formula; space group; case; theory; remark; result
ZrTiTa2Ir4Si4; #6; -1% equibiaxial strain in (001); DFT-PBE; -; "longest distance from Ti to its first shell of neighbours 2.997 Å; strain normal to the (001) plane 0.796 %"
Cd5S3SeTe; #44; pressurized to 4 GPa; DFT-PBE; -; "longest distance from S to its first shell of neighbours 2.534 Å; change in volume -6.899 %"
LuSbO3; #148; -; LDA (VWN); -; hole mass (harmonic mean over directions) 5.652 m_e
fluorite-type cobalt disilicide; -; -0.5% equibiaxial strain in (001); DFT-PBEsol; -; "density of states within about 0.2 eV of the Fermi level 0.339 states/eV per atom; mean Fermi velocity 7.554 10⁵ m/s; energy relative to the unstrained cell 0.503 meV/atom; mean in-plane stress, positive in tension -1.182 GPa"
InGaS2; #186; +3% equibiaxial strain in (0001); PBE0@PBE; -; calculated band gap 1.87 eV
Cs2RbTaO8; #121; -; SevenNet-0 (machine-learned potential); -; volume 19.4 Å³ per atom
Nb6AlSb; #200; -; WC; doubtful: it includes the strain energy of another functional's geometry; formation energy -0.24 eV per atom
PdAu; #166; -; DFT (LDA); -; mean Fermi velocity 5.137 10⁵ m/s
Sn2Ge2P2IBr; -; two-dimensional structure, biaxial in-plane strain ε = +1.5%; DFT-PBEsol; doubtful; electron effective mass 0.35 electron masses
Ga2SeS; -; two-dimensional structure; RPBE; doubtful; ionization energy 5.95 eV
Ga4PAs2Sb; #160; +1% equibiaxial strain in (0001); PET-OMAD-S (machine-learned potential); -; volume 23.7 Å³ per atom
Ga3Al3P5As; Pmm2; -; DFT-PBE; doubtful: the result may have an error that comes from the set-up or the analysis; electron effective mass 0.19 electron masses